[r2SCAN+rVV10] zincblende indium monoantimonide, I substituting for Sb: Bader charge of the I atom (defect charge +2) = -0.50 e